rev-vdW-DF2 gives AlI3 adsorbed on Al-terminated γ-TiAl(110) precovered with 4.4 N(CH3)2 per nm² (1.37 nm² cell) (remark: the surface itself rearranges; the layer rearranges into a higher form than its reference, and a lower one may exist) a shortest bond from adsorbate I to surface Al of 3.05 Å and a longest Al-I bond length within the adsorbate of 2.58 Å.
r2SCAN + T-matrix predicts that an interstitial Ta atom in 4H-carborundum (4H polytype, charge +3) (remark: not checked against measurements; the defect's scattering is probably a little low; a charged defect's resonance can depend on the cell's size) has a lowest resonant phonon-scattering frequency (sharp or broad, from the scattering phase shifts) of 3.5 THz.
r2SCAN+rVV10 predicts that a ferroelectric o-phase (Pca21) Hf₀.₅Zr₀.₅O₂ (001) layer between two grounded Mo (110) contacts (8 cation planes thick, ordered alloy, bcc Mo strained to fit the film, abrupt single-domain model, polarization counted from cubic fluorite, with Nb in place of all the outermost cations and 1/2 O added for each outermost cation at its top interface) (remark: not checked against measurements; such voltages were far off in lab checks, mostly with the wrong sign) has a built-in voltage (top electron barrier minus bottom, at zero displacement field) of 0.39 V.
harmonic transition-state theory on RPBE//rev-vdW-DF2 gives the reaction Sc(Me-amd)Cp2* → Sc(CH3NC(CH3)NCH2)Cp2* + H* on Al/Sc-terminated Al3Sc(111) precovered with 2.0 (Cp) per nm² (2.03 nm² cell, Me-amd: N,N'-dimethylacetamidinate) (remark: may be too fast, as any rise to the separated fragments isn't counted; the reactant is unbound in this method, so this means little) a log10 of the forward rate constant in s⁻¹ (200 °C) of -0.8, a log10 of the forward rate constant in s⁻¹ (300 °C) of 1.4 and a log10 of the forward rate constant in s⁻¹ (400 °C) of 3.0.
r2SCAN-D4//ωB97X-D3(BJ) predicts that the gas-phase ion-pair formation e⁻ + CoCp(thf) → Co(thf)⁺ + Cp⁻ + e⁻ (thf: tetrahydrofuran) (remark: not checked against measurements) has a thermochemical threshold energy at 0 K of 7.71 eV.
ωB97M-V//ωB97X-D3(BJ) predicts that the gas-phase ligand exchange Rh(acac)(cod) + AlI3 → Rh(cod)I + Al(acac)I2 (acac: acetylacetonate, cod: 1,5-cyclooctadiene) (remark: not checked against measurements; a far lower saddle may exist) has a transition-state enthalpy at 298 K (relative to the separated reactants, singlet path, step 2 of 2) of -145.3 kJ/mol.
hybrid DFT (HSE06) gives polar o-HfO₂ with 18.8% of the cations replaced by Ho and 4.69% of the O sites left vacant as compensation (stress-free, one quasi-random Hf26Ho6O61 cell, single domain, axis 1 the long one and 3 along the polarization as counted from fluorite) (remark: not checked against measurements; the polar phase is strongly distorted) an elastic constant C11 of 337 GPa, an elastic constant C22 of 401 GPa, an elastic constant C33 of 401 GPa, an elastic constant C23 of 130 GPa, an elastic constant C13 of 106 GPa and an elastic constant C12 of 118 GPa.
DFT (r2SCAN) predicts that an extra hydrogen atom in an interstitial position near the SiO₂/SiC(112̄0) boundary (4H polytype) (2.2 Å into the amorphous SiO2 from interface 1, bonded to 1 O at charge +1, bonded to 1 O at charge -1) (remark: one site in one model; a metastable level in HSE06; the defect moves or rebonds away from this site; the H stays a proton, with its electrons on the stack's own atoms; its depth differs with its charge; the same calculation in HSE06 missed its lab check) has a transition level above valence band of 4H-SiC (0/-1) of 1.58 eV.
ωB97X-D3(BJ) gives the gas-phase protolysis BCl2CH3 + HCl → BCl3 + CH4 a reaction entropy at 298 K and 1 bar of -19.2 J/(mol K) and a zero-point contribution to the reaction enthalpy of 6.7 kJ/mol.
CCSD(T) with measured sublimation enthalpies and rev-vdW-DF2's formation energy of the solid predicts that the reaction RuCp2(g) + 6 AlH3(N(CH3)3)(g) → RuAl6(s) + 6 N(CH3)3(g) + 5 C2H4(g) + 4 H2(g) has a reaction enthalpy at 298 K of -1.18 eV.
hybrid DFT (HSE06) gives Mg on Al's site next to a vacancy of Al in theta-Al2O3 (C2/m) (charge -1, spin 3/2, on the Al site with 4 O at a mean 1.77 Å and the Al site with 6 O at a mean 1.93 Å, about Cs symmetry) (remark: the ground state is unsure) a net spin on all the Al atoms of -0.04 electrons, a net spin on all the Mg atoms of 0.00 electrons and a net spin on all the O atoms of 3.04 electrons.
DFT (r2SCAN) predicts that an O atom (bonded to 1 In, 1 Ga and 1 Zn; 2.89 Å from the defect) at an O vacancy holding one H (charge -1; as H on metal; the missing O was bonded to 2 In, 1 Ga and 1 Zn; nearest metals In at 1.8 Å, In at 2.2 Å, Ga at 2.4 Å, Zn at 2.8 Å and Zn at 3.4 Å) in amorphous In-Ga-Zn-O (In:Ga:Zn = 2:1:3) (remark: such values missed their lab check; a learned potential made the glass; it may ionize in a larger cell; metals trap two of the electrons, and in HSE06 such forms are almost never as stable as charge +1; includes a lasting rearrangement of the glass) has a quadrupole coupling C_Q of ¹⁷O of -2.26 MHz and a field-gradient asymmetry η of 0.45.
r2SCAN+rVV10 gives the band of the Al-N stretch of NH2 bonded to Al (mixed with the motion of the slab's own bonds; the lower in wavenumber of 2 such; 5 modes per cell) at the reacting site before the step N-H* + MoO2Cl2 → N-MoO2Cl* + HCl on (101̄0) face of AlN whose topmost Al atoms each carry one NH₂ and whose topmost N atoms each carry one H (0.9 nm² cell) a harmonic wavenumber (intensity-weighted mean) of 718 cm-1 and a harmonic wavenumber with D in place of H of 693 cm-1.
RPBE//r2SCAN+rVV10 gives the reaction Pd(PMe3)2* + 2 Cl* → Pd vacancy + PdCl2(PMe3)2(g) at a top Pd atom (originally bonded to 4 Cl) on α-PdCl2(110) (1.55 nm² cell) (remark: not checked against measurements; a state may be metastable) a desorption energy of the etch product of 0.07 eV.
r2SCAN+rVV10 gives the band of the antisymmetric Hf-O stretch of O bonded to three Hf and Ru (the higher in wavenumber of 2 such; one mode per cell) at the reacting site after the step O-H* + RuCp2 → O-Ru(C5H5)* + CpH on hydroxylated (1̄11) face of monoclinic-phase HfO₂ with singly coordinated OH at 2.3 nm⁻² and bridging OH at 2.3 nm⁻² (1.3 nm² cell) (remark: the product may have lower forms; less sure, as it couples to atoms that were held) a share of the named motion in the band of 66 %.
PBEsol on r2SCAN+rVV10 geometries predicts that WZ Ga₀.₆₇Sc₀.₃₃N(0001) between (0001)-oriented rhenium plates with no voltage across them (8 cation planes thick, ordered alloy with zigzag chains of the rarer cation, hcp Re strained to fit the film, single domain) (remark: not checked against measurements; an interface reacted) has an out-of-plane electric field in the film (negative if it opposes the polarization) of 0.7 MV/cm.